Calculated properties

* PbSb2O6 (P-31m), (11-20) surface, 5.4 Å film: HSE06@PBE E_vac − E_VBM 8.05 eV
* K2Sb2HfS6 (P-3, trigonal), (10-10) slab, 11.7 Å slab: DFT (PBE) E_vac − E_VBM 3.92 eV